scalar-relativistic MP2 gives the isolated neutral Ca–Tc diatomic system (lowest state found, head-on (180° c.m. scattering), c.m. energies) (remark: not checked against measurements; less sure, as one determinant describes the pair poorly; far from CCSD(T), as second order isn't enough) an internuclear separation at closest approach for E = 3 eV of 1.735 Å.

scalar-relativistic ωB97M-V gives a neutral Si atom interacting with a second neutral Si atom in vacuum (lowest state found, head-on (180° c.m. scattering), c.m. energies) (remark: not checked against measurements) an internuclear separation at closest approach for E = 1000 eV of 0.3921 Å and an internuclear separation at closest approach for E = 3000 eV of 0.2386 Å.

scalar-relativistic PBE0 predicts that the isolated neutral Ar–Zr diatomic system (lowest state found, head-on (180° c.m. scattering), c.m. energies) (remark: not checked against measurements) has an internuclear separation at closest approach for E = 1000 eV of 0.550 Å and an internuclear separation at closest approach for E = 3000 eV of 0.376 Å.

scalar-relativistic r²SCAN gives the isolated neutral V–Ba diatomic system (lowest state found, head-on (180° c.m. scattering), c.m. energies) (remark: not checked against measurements; r2SCAN's free V atom has a configuration that isn't the lowest in CCSD(T)) an internuclear separation at closest approach for E = 1 eV of 2.014 Å, an internuclear separation at closest approach for E = 3 eV of 1.880 Å, an internuclear separation at closest approach for E = 10 eV of 1.657 Å, an internuclear separation at closest approach for E = 30 eV of 1.408 Å and an internuclear separation at closest approach for E = 100 eV of 1.117 Å.

scalar-relativistic LDA predicts that the isolated neutral Co–Ba diatomic system (lowest state found, head-on (180° c.m. scattering), c.m. energies) (remark: not checked against measurements) has an internuclear separation at closest approach for E = 1 eV of 1.642 Å, an internuclear separation at closest approach for E = 3 eV of 1.585 Å, an internuclear separation at closest approach for E = 10 eV of 1.462 Å, an internuclear separation at closest approach for E = 30 eV of 1.290 Å, an internuclear separation at closest approach for E = 100 eV of 1.063 Å and an internuclear separation at closest approach for E = 300 eV of 0.855 Å.

scalar-relativistic LDA predicts that the isolated neutral Al–Mn diatomic system (lowest state found, head-on (180° c.m. scattering), c.m. energies) (remark: not checked against measurements) has an internuclear separation at closest approach for E = 1000 eV of 0.4341 Å and an internuclear separation at closest approach for E = 3000 eV of 0.2861 Å.

scalar-relativistic LDA predicts that the isolated neutral Mg–Nb diatomic system (lowest state found, head-on (180° c.m. scattering), c.m. energies) (remark: not checked against measurements) has an internuclear separation at closest approach for E = 1000 eV of 0.4985 Å and an internuclear separation at closest approach for E = 3000 eV of 0.327 Å.

scalar-relativistic LDA predicts that the isolated neutral N–Ir diatomic system (lowest state found, head-on (180° c.m. scattering), c.m. energies) (remark: not checked against measurements; lacks spin-orbit coupling, which matters here) has an internuclear separation at closest approach for E = 1 eV of 1.236 Å, an internuclear separation at closest approach for E = 3 eV of 1.210 Å, an internuclear separation at closest approach for E = 10 eV of 1.141 Å, an internuclear separation at closest approach for E = 30 eV of 1.024 Å and an internuclear separation at closest approach for E = 100 eV of 0.844 Å.

scalar-relativistic Hartree-Fock predicts that the isolated neutral B–W diatomic system (lowest state found, head-on (180° c.m. scattering), c.m. energies) (remark: not checked against measurements; lacks spin-orbit coupling, which matters here) has an internuclear separation at closest approach for E = 1 eV of 1.662 Å, an internuclear separation at closest approach for E = 3 eV of 1.542 Å, an internuclear separation at closest approach for E = 10 eV of 1.310 Å, an internuclear separation at closest approach for E = 30 eV of 1.073 Å, an internuclear separation at closest approach for E = 100 eV of 0.826 Å and an internuclear separation at closest approach for E = 300 eV of 0.616 Å.

scalar-relativistic Hartree-Fock gives an isolated pair of neutral N and V atoms (lowest electronic state found, head-on collision, by centre-of-mass energy) (remark: not checked against measurements) an internuclear separation at closest approach for E = 3 eV of 1.305 Å, an internuclear separation at closest approach for E = 10 eV of 1.111 Å, an internuclear separation at closest approach for E = 30 eV of 0.926 Å, an internuclear separation at closest approach for E = 100 eV of 0.722 Å, an internuclear separation at closest approach for E = 300 eV of 0.544 Å and an internuclear separation at closest approach for E = 1000 eV of 0.3483 Å.

scalar-relativistic CCSD(T) gives an isolated pair of neutral In and Tl atoms (lowest electronic state found, head-on collision, by centre-of-mass energy) (remark: not checked against measurements; lacks spin-orbit coupling, which matters here) an internuclear separation at closest approach for E = 1 eV of 2.199 Å, an internuclear separation at closest approach for E = 3 eV of 2.049 Å, an internuclear separation at closest approach for E = 10 eV of 1.814 Å, an internuclear separation at closest approach for E = 30 eV of 1.566 Å and an internuclear separation at closest approach for E = 100 eV of 1.287 Å.

scalar-relativistic ωB97M-V gives the isolated neutral B–Cr diatomic system (lowest state found, head-on (180° c.m. scattering), c.m. energies) (remark: not checked against measurements) an internuclear separation at closest approach for E = 1 eV of 1.427 Å, an internuclear separation at closest approach for E = 3 eV of 1.292 Å, an internuclear separation at closest approach for E = 10 eV of 1.098 Å, an internuclear separation at closest approach for E = 30 eV of 0.899 Å, an internuclear separation at closest approach for E = 100 eV of 0.688 Å and an internuclear separation at closest approach for E = 300 eV of 0.4977 Å.